Calculations on Ga substituting for Be in BeCdHgSe3 (P3m1) (1 in 4) with DFT-HSE06 (remark: doubtful: a missing or small moment may come from starting with too little spin, or none) yield a M_tot per cell of 0.000 Bohr magnetons and a largest atomic spin magnetic moment of 0.000 Bohr magnetons.
Calculations on a neutral vacant P site (site 1 of 3) in Al4P3As (Pm, #6) (32-atom host supercell) with DFT-r2SCAN yield a M_tot per cell of 1 Bohr magnetons and a largest atomic spin magnetic moment of 0.094 Bohr magnetons.
Calculations on Bi incorporated on the Sn sublattice in SnSi4C5 (P3m1, #156) (1 in every 4 substituted) with RPBE yield a M_tot per cell of 0.938 Bohr magnetons and a largest atomic spin magnetic moment of 0.233 Bohr magnetons.
Calculations on Ag substituting for Si (site 1 of 2) in SiO2 (I-4m2) (20% Ag) with DFT (LDA) yield a M_tot per cell of 1 Bohr magnetons and a largest atomic spin magnetic moment of 0.304 Bohr magnetons.
Calculations on a neutral vacant Si site (site 3 of 7) in GeSi7 (Pm, #6) (32-atom host supercell) with DFT-PBEsol (remark: doubtful) yield a M_tot per cell of 0.167 Bohr magnetons and a largest atomic spin magnetic moment of 0.031 Bohr magnetons.
With DFT-r2SCAN, we obtain for a neutral Mg vacancy (site 1 of 2) in MgZn2O3 (R3) (24-atom cell) a M_tot per cell of 2 Bohr magnetons and a largest atomic spin magnetic moment of 0.333 Bohr magnetons.
With r2SCAN+D3(BJ), we obtain for In incorporated on the Mo sublattice (next to 3 Se and 3 Te) in Mo2Se3Te (P3m1, #156) (1 in every 8 substituted) (remark: doubtful: the moment doesn't fit the electron count, so bands are partly filled on this k-mesh) a M_tot per cell of 0.875 Bohr magnetons and a largest atomic spin magnetic moment of 0.274 Bohr magnetons.
With DFT-PBE, we obtain for Bi substituting for Ge in GeSiO4 (P21212) (1 in 4) (remark: doubtful) a M_tot per cell of 0.275 Bohr magnetons and a largest atomic spin magnetic moment of 0.064 Bohr magnetons.